Compound & Symmetry & Case & Method & Remark & Harmonic wavenumber [cm-1] \\
\hline
bixbyite In2O3 & Ia-3 & vacancy of O next to interstitial H, charge +1, C1 symmetry, local vibrational mode: the 3rd highest of 3 & DFT-r2SCAN & the H fills the vacancy; may lie within the host's longitudinal optical band & 663 \\
gallium nitride & - & Ge dopant on a Ga site neighboring interstitial H, charge 0, Cs symmetry, local vibrational mode: the highest of 3, mainly a stretch of Ge-H & PBEsol at r2SCAN's lattice & - & 1647 \\